* ordered W₀.₅Mo₀.₅O₃, two-dimensional (2D) nanosheet, +1% biaxial strain in its plane: r²SCAN (remark: doubtful) ionisation energy 9.21 eV
* ordered W₀.₅Mo₀.₅S₂, two-dimensional (2D) nanosheet, +1.5% biaxial strain in its plane: rev-vdW-DF2 ionisation energy 5.95 eV
* PdTe₂, two-dimensional (2D) nanosheet, +2% biaxial strain in its plane: HSE06@PBE ionisation energy 5.71 eV
* SnO, two-dimensional (2D) nanosheet, +4% uniaxial strain in its plane, at right angles to a shortest lattice vector, other dimensions held: WC ionisation energy 5.47 eV
* WMoSe4, sheet: HSEsol ionisation energy 5.67 eV
* GeBi₂Te₄, two-dimensional (2D) nanosheet: HSE06 ionisation energy 5.45 eV
* BiSbSe₃, two-dimensional (2D) nanosheet: LDA (remark: doubtful) ionisation energy 5.92 eV
* Ga₃As₃H₂, two-dimensional (2D) nanosheet: HSE06@PBE (remark: doubtful) ionisation energy 4.09 eV
* Al₄Te₂SeS, two-dimensional (2D) nanosheet: PBEsol (remark: doubtful) ionisation energy 5.02 eV
* GaSbBr6, sheet, +6% biaxial strain in its plane: HSE06@PBE ionisation energy 7.52 eV
* WTe2, sheet: HSE06@PBE ionisation energy 4.82 eV
* SnMgO₂, two-dimensional (2D) nanosheet, -2% biaxial strain in its plane: PBEsol ionisation energy 5.24 eV